Computed values

## atomic Cl adsorbed on α-quartz SiO2(0001) with 9.7 F per nm², coverage of 0.70 nm⁻²
HSE06-D3//r²SCAN+rVV10 results
remark: not checked against measurements
binding energy to the surface (negative if bound): -0.15 eV
energy of adsorption from half an isolated Cl₂ molecule: 1.16 eV